[r²SCAN] Sm2AlS(101) [Cmcm, no. 63]: work function = 3.2 eV
[r²SCAN] YCu4Si2(151) [Cmmm, no. 65]: work function = 4.2 eV
[r²SCAN] FeCo3Al2 [P-3m1], (10-12) surface: work function = 4.8 eV
[GGA-PBEsol] LiCa3Ga3(100) [C2/m, no. 12]: work function = 3.0 eV